First-principles data

gas-phase reaction AlCl2(hfac) → AlCl2 + hfac, hfac: hexafluoroacetylacetonato; PBE0-D3(BJ); reactant Al-O distance to the leaving group 1.824 Å; total Wiberg-Mayer bond order to the leaving ligand 0.91; total Bader charge of the departing ligand in the reactant complex -0.87 e; bond snapping energy (electronic, unrelaxed fragments) 610 kJ/mol
Ru35Si65 (amorphous), quenched from the melt, no thermal motion; LDA + Kubo-Greenwood on PBEsol geometries (remark: the same calculation in r2SCAN missed its lab check on glasses; the true value may be far higher, owing to localization; such Si-rich glasses come out far too low; a learned potential made the glass); residual electrical resistivity 608 micro-ohm cm
zirconia (space group Pca21), point defect Ni_Zr; G0W0@r2SCAN + r2SCAN relaxation energies (remark: less sure for a partly filled d or f shell; the host's gap may be too narrow; not converged with the cell's size; not checked against measurements); E(0/-) - E_VBM 1.49 eV
barium–bismuth neutral-atom pair in isolation, head-on approach along the lowest potential curve found, at the stated c.m. energy; scalar-relativistic LDA (remark: not checked against measurements); distance of closest approach r0 at E = 300 eV 1.065 Å; distance of closest approach r0 at E = 1000 eV 0.795 Å; distance of closest approach r0 at E = 3000 eV 0.583 Å
amorphous InGaZnO4 (a-InGaZnO4), Ga atom (bonded to 4 O; 3.42 Å from the defect) at an O vacancy holding two H (charge 0; as two H on metals; the missing O was bonded to 2 In, 1 Ga and 1 Zn; nearest metals In at 2.1 Å, Zn at 2.2 Å, Ga at 2.3 Å, In at 2.6 Å and Zn at 3.0 Å); DFT-r2SCAN (remark: not checked against measurements; a learned potential made the glass; with the core hole its sign may differ); initial-state chemical shift of the Ga 1s binding energy from its mean in the defect-free film 0.02 eV; Ga 1s binding energy shift without final-state effects, relative to the same atom in the absence of the defect 0.11 eV
AlMe2Cl adsorbed on bare diamond(100), with symmetric dimers (2×1), coverage 0.99 per nm², intact; RPBE-D3//r2SCAN+rVV10 (remark: the same calculation in r2SCAN+rVV10 missed its lab check; partly dissociated, with a bond stretched by over 18%; counts from the monomer, though the vapour can be largely dimers; at best metastable, as a reacted form is lower in r2SCAN+rVV10); adsorption energy, defined as E(adsorbate/surface) − E(surface) − E(free adsorbate) -1.11 eV
CH3CH2CH3(ads) on Rh(111); detailed balance with unit sticking on r2SCAN+rVV10//rev-vdW-DF2 (remark: the same calculation in rev-vdW-DF2 missed its lab check on binding energies; the slab's lower magnetic state isn't used); common logarithm of the desorption rate coefficient k_des in s⁻¹ at 200 °C 9.3; common logarithm of the desorption rate coefficient k_des in s⁻¹ at 300 °C 10.3; common logarithm of the desorption rate coefficient k_des in s⁻¹ at 400 °C 10.9
amorphous SiO2 with a surface OH concentration of 4.1 per nm², reaction O-H* + O-Zr(NMe2)3* → (O)2Zr(NMe2)2* + HNMe2 (later ligand exchange; following O-H* + Zr(NMe2)4 → O-Zr(NMe2)3* + HNMe2; the grafted Zr is bonded to one O of the surface), slab model with a 1.45 nm² lateral cell; HSE06-D3(BJ)//r2SCAN+rVV10 (remark: not checked against measurements; may be largely strain; one patch of a glass that a learned potential made; other bonds change too); reaction energy including product desorption -0.88 eV; pre-desorption reaction energy (to adsorbed products) -1.66 eV; energy required to desorb the gaseous product 0.78 eV
diamond-cubic Ge (space group Fd-3m), Mg on Ge's site, charge -2, no free-carrier scattering, 1e20 defects/cm³, 300 K, relaxation-time approximation; r2SCAN + T-matrix and Boltzmann transport (remark: this method missed its lab check on dopants that give free carriers); vibrational frequency below which modes carry 50% of the phonon heat flux 1.1 THz; phonon MFP Λ at κ_cum/κL = 50% 490 nm
amorphous In-Ga-Zn oxide (In:Ga:Zn = 2:3:1), O atom (bonded to 2 In and 1 Ga; 3.97 Å from the defect) at interstitial H (charge -1; as a hydroxyl; nearest metals Zn at 2.5 Å, Ga at 2.6 Å, In at 2.8 Å, In at 2.9 Å and In at 3.0 Å); HSE06 on r2SCAN geometries (remark: such values missed their lab check; a learned potential made the glass; metals trap two of the electrons, and in HSE06 such forms are almost never as stable as charge +1; includes a lasting rearrangement of the glass; the sign means little, as η is near 1); ¹⁷O quadrupolar coupling constant C_Q -3.89 MHz
O_Ru in RuAl(110) (Al/Ru-terminated, site depth 2.1 Å), O displaced from the lattice site after relaxation; RPBE on rescaled rev-vdW-DF2 geometries (remark: the same calculation in rev-vdW-DF2 missed its lab check on pure metals); formation energy of substitutional O on the Ru site relative to H2O(g) − H2(g) and Ru(s) 2.06 eV; segregation energy relative to the equivalent site 4.2 Å below the surface (negative if this site is favored) -0.79 eV
gas-phase ion-pair formation e⁻ + Sn(hmds) → Sn⁺ + hmds⁻ + e⁻, hmds: bis(trimethylsilyl)amido; PBE0-D3(BJ)//ωB97X-D3(BJ) (remark: not checked against measurements); minimum energy thermochemically required for the reaction at 0 K 7.90 eV
β-gallium oxide (space group C2/m), point defect Ca_Ga, Wyckoff position 4i, 6-fold coordinated by O, average bond length 2.00 Å; DFT-r2SCAN; Bader charge on Ca for defect charge state q = -1 1.56 e
LuNi4Sn (space group F-43m), r2SCAN-optimized geometry; HSE06 + Boltzmann transport with a constant mean free path (remark: not checked against measurements); transverse ordinary magnetoresistance Δρ/ρ0 (three-axis mean, B × mean free path = 100 T·nm) 1.9 %; transverse ordinary magnetoresistance Δρ/ρ0 (three-axis mean, B × mean free path = 1000 T·nm) 43 %; orbital LMR at B × MFP = 100 T nm (mean of three axes) 0.79 %; orbital LMR at B × MFP = 1000 T nm (mean of three axes) 17 %
clean C54-TiSi2(001), C atom (bonded to 2 H and C, and to Si and Ti of the surface; one of 2 alike) of intact adsorbed C2H4, θ = 0.64 nm⁻²; RPBE ΔSCF on r2SCAN+rVV10 geometries (remark: its lab check passed, but had no case like this; the thin slab distorts; the surface is metastable, as it has a lower form); C 1s BE (vs. EF, one-point calibration to experiment) 284.44 eV
tungsten (space group Im-3m), substitutional Nb on the W site at an edge dislocation with a ⟨100⟩ Burgers vector, b = ⟨100⟩, ξ ∥ ⟨011⟩, (011) glide plane, defect repeated periodically every 8.9 Å along the line; DFT-PBEsol; shortest bond length of Nb at the dislocation core 2.56 Å; Löwdin charge on Nb at the dislocation core 0.14 e; distance of the lowest-energy site from the dislocation core centre 1.7 Å; excess Voronoi cell volume at its preferred segregation site in the solute-free core 24.5 %
platinum (space group Fm-3m), atomic O adsorbate on the (111)-oriented surface, fcc-hollow adsorption of O midway between close-packed steps (type B, triangular microfacet), 3-fold coordinated by terrace Pt, O–O spacing 8.3 Å in the step direction, unreconstructed vicinal (332) with 12.8 Å terraces; DFT-PBEsol (remark: converged only to about 0.04 eV); work function change relative to the clean surface 0.04 eV
O absorbed interstitially just beneath the RhAl(110) surface with Al/Rh termination, O coverage 10.6 atoms/nm² (8 per cell), most weakly bound atom at its most stable subsurface site within 2.15 Å of the surface, the rest staying adsorbed; r2SCAN+rVV10 on rescaled rev-vdW-DF2 geometries (remark: the same calculation in rev-vdW-DF2 missed its lab check on pure metals; the layer reconstructs the surface, and other reconstructions may be lower; a whole plane shifted sideways, so it may depend on the slab's size; metastable, as a structure with another adatom moved lies lower); energy difference ΔE with respect to O at the surface adsorption site 1.70 eV
amorphous InGaZnO_x (In/Ga/Zn molar ratio 3/2/1), O atom (bonded to 2 In, 1 Ga and 1 Zn; to 2 Ga and 1 Zn without the defect; 3.14 Å from the defect) at an O vacancy (charge +2; the missing O was bonded to 2 In and 2 Ga; nearest metals In at 2.2 Å, Ga at 2.2 Å, Ga at 2.3 Å, In at 2.4 Å and In at 3.0 Å); LAK on r2SCAN geometries (remark: such values missed their lab check; a learned potential made the glass; includes a lasting rearrangement of the glass; the sign means little, as η is near 1); ¹⁷O quadrupolar coupling constant C_Q -2.61 MHz
sapphire (alumina), F_O–V_O center, energetically preferred configuration in each charge state; DFT-HSE06 (remark: not checked against measurements); trace of the relaxation volume tensor for q = +1, EF at the VBM 0.6 Å3; relaxation volume in charge state +1 with the Fermi level at the conduction band minimum 8.8 Å3; rate of change of the formation energy with equibiaxial tensile strain in (001), charge +1, Fermi level at the top of the valence band 68 meV/%; lowest slope of formation energy vs. tensile strain among defect orientations, uniaxial stress along [100], charge +1, Fermi level at the valence band maximum 8 meV/%; maximum strain derivative of the defect formation energy over orientations, uniaxial tension along [100], charge state +1, Fermi level at the VBM 49 meV/%
CF4 adsorbed on hydroxylated hexagonal La2O3(0001), with 10.0 OH per nm², coverage 0.83 per nm², intact; ωB97M-V//r2SCAN+rVV10 (remark: not checked against measurements; one of several forms of this termination; the surface is metastable, as it has a lower form); adsorption energy, defined as E(adsorbate/surface) − E(surface) − E(free adsorbate) -0.27 eV
scandium monosilicide (space group Cmcm), point defect Sc_Si; PBEsol + dilute-defect thermodynamics (remark: not checked against measurements); effective energy of formation of the defect at low temperature, stoichiometric crystal 4.19 eV
XeF2 on chlorinated m-HfO2(-111) with 2.3 on-top and 6.9 bridge-bonded Cl per nm², undissociated, 0.76 molecules/nm²; ωB97M-V//r2SCAN+rVV10 (remark: not checked against measurements; at best metastable, as a reacted form is lower in r2SCAN+rVV10); adsorption energy, defined as E(adsorbate/surface) − E(surface) − E(free adsorbate) -0.38 eV
Pd5 cluster adsorbed on clean TiN(100), unreacted on the surface; r2SCAN+rVV10 (remark: this method missed its lab check); energy of the heaped or upright form less the flat-lying form -0.43 eV
F at the asymmetric 60° grain boundary (-9 3 4)/(-5 -1 20) in C11b MoSi2, lowest arrangement found, 3.32 solute atoms per nm²; r2SCAN + Landauer transport (remark: this method missed its lab check on pure metals' clean boundaries; the solute changed the boundary's structure; a lower structure may exist; sensitive to the cell, as the crystal has few channels); ΔγGB (specific resistance change from the clean GB) 37.2 fΩ m²; resistance–area product (RA) 58.3 fΩ m²; mean electron reflection probability for incidence from the (-9 3 4) grain 87.1 %; mean electron reflection probability for incidence from the (-5 -1 20) grain 89.1 %; Landauer–Büttiker conductance per unit area 0.01512 ×10¹⁵ S/m²
amorphous InGaZnO_x (In/Ga/Zn molar ratio 5/1/3), In atom (bonded to 5 O at 2.06 to 2.35 Å), quenched structure 4, no defects; LAK on r2SCAN geometries (remark: such values missed their lab check, which had only other elements; a learned potential made the glass); quadrupole coupling constant C_Q of ¹¹⁵In 158 MHz
fluorinated Y2O3(111) surface of the bixbyite phase at a F coverage of 3.1 nm⁻², ligand transfer F* + SiCl2(CH3)2 → Cl* + SiFCl(CH3)2, which hands Cl to a top Y atom (originally bonded to 3 O and 3 F), periodic surface cell, 1.94 nm² in area; HSE06-D3(BJ)//r2SCAN+rVV10 (remark: r2SCAN+rVV10 missed its lab check on barriers); barrier height measured from the adsorbed state 1.10 eV; ETS − E_separated reactants 0.14 eV; reverse activation energy from the adsorbed products 1.63 eV; max_(i<j) (Ej − Ei) along the reaction path, including desorption 1.10 eV
amorphous InGaZnO_x (In/Ga/Zn molar ratio 5/1/6), O atom (neighbours Zn at 1.90 Å (which has 4 O), In at 2.10 Å (6 O), In at 2.16 Å (6 O)), pristine structure from quench run 2, 1 eV line broadening, absolute energy scale set by the measured peak of ZnO; r2SCAN with half a core hole (remark: such values missed their lab check; a learned potential made the glass); E_onset (O K-edge, σ = 0.25 Mb) 531.22 eV; O K-edge absorption centroid position in the 528–548 eV window 538.34 eV; location of the 1st of 2 maxima in the O K-edge absorption cross-section 533.7 eV; E_peak (O K-edge XAS, 2nd of 2 peaks) 538.2 eV
gas-phase ligand exchange Ru(Me-amd)2(CO)2 + SiH2Cl2 → Ru(Me-amd)Cl(CO)2 + SiH2ClN(C(CH3)(NCH3))(CH3), Me-amd: N,N'-dimethylacetamidinate; PBE0-D3(BJ)//ωB97X-D3(BJ) (ωB97X-V for some structures) (remark: not checked against measurements); heat of reaction ΔH at 298 K 36.7 kJ/mol
bare (110) face of molybdenum, reaction MoCl5 → MoCl4* + Cl* at a full inhibitor layer of pinacolborane (bound by HBpin → BC6H12O2* + ½ H2; 2.6 per nm²), 1.54 nm² of surface per supercell; optB88-vdW//r2SCAN+rVV10 (remark: not checked against measurements; an unconfirmed saddle; the adsorbed precursor is ionized, so this holds only at about one per cell); barrier height measured from the adsorbed state 1.71 eV
gas-phase dissociation MoCp(allyl)(CO)2⁻ (rearranged) → MoCp(CO)2 + allyl⁻; ωB97M-V//ωB97X-D3(BJ) (remark: not checked against measurements); fragmentation energy at 0 K 3.13 eV
the reaction Ni(iPr-amd)2(g) + 2/3 Si3H8(g) → NiSi2(s) + 2 CH3CH(CH3)NC(CH3)NC(CH3)CH3(g) + 11/3 H2(g), iPr-amd: N,N'-diisopropylacetamidinate; optB88-vdW//rev-vdW-DF2 (remark: this method missed its lab check, putting depositions too far uphill); reaction energy without zero-point or thermal corrections -0.37 eV; reaction free energy at 200 °C with each gas at 1 bar -3.36 eV; reaction free energy at 300 °C with each gas at 1 bar -3.89 eV; reaction free energy at 400 °C with each gas at 1 bar -4.42 eV